Computed values

| formula | symmetry | system | method | remark | result | experimental value |
|---|---|---|---|---|---|---|
| TaW2N3 | P-6m2, No. 187 | neutral Ta_W defect, 24-atom supercell | PBE | - | DOS within ~0.4 eV of EF 0.420 states/eV per atom | - |
| t-hafnia | - | N_O defect, biaxial ε∥ = +1% on (001), 25% N | PBE | - | total spin magnetic moment of the cell 1 μB; highest spin moment of any atom 0.504 μB | - |
| fcc copper | - | W_Cu defect, 1 of 27 replaced | PBEsol | - | unit-cell parameter a 3.595 Å; mean distance between the dopant and its 12 nearest neighbours 2.565 Å; lattice volume change on a per-atom basis 2.054 % | - |
| orthorhombic chromium arsenide | - | - | LDA | - | DOS within ~0.4 eV of EF 0.585 states/eV per atom; spin polarization near the Fermi level 8.80 %; highest spin moment of any atom 2.723 μB | ordered moment 1.7 μB (MnP type, for Cr, double helical order) |
| NiSi2 | Fm-3m | (111) surface, 6.2 Å film | LDA | doubtful: it includes the strain energy of another functional's geometry | E_surf 1.32 J/m^2 | - |
| L21 Ru2TiSn | - | (110) slab, film thickness 8.8 Å | r²SCAN | doubtful | DOS within ~0.2 eV of EF 0.499 states/eV per atom | - |
| CuAu-type NaBi | - | (101) slab, film thickness 14.1 Å | LDA+SOC | - | DOS within ~0.2 eV of EF 0.470 states/eV per atom | - |
| Ga4AlAs5 | Cm | (11-20) surface, 4.0 Å film | HSE06@PBE | - | EA 3.38 eV | - |
| Mg4HfN4 | P-43m, No. 215 | neutral Mg_i defect, 36-atom host supercell, chemical potentials taken from the elemental phases | MACE-MPA-0+D3(BJ) (machine-learned potential) | - | formation energy -1.70 eV | - |
| CaCdPb | P-62m, No. 189 | Sc_Ca defect, 16.7% Sc doping | PBEsol | - | DOS within ~0.4 eV of EF 0.308 states/eV per atom | - |
| Pt3Au2Ag | Amm2 | (010) surface, 8.3 Å film | PBEsol | - | nearest-neighbor distance averaged over all atoms 2.656 Å; extent of the slab's atomic coordinates along the surface normal 7.281 Å; shortest interatomic distance 2.573 Å | - |
| Ga4TeSe3 | P2/m | - | SevenNet-0+D3(BJ) (machine-learned potential) | - | formation energy per atom -0.51 eV per atom | - |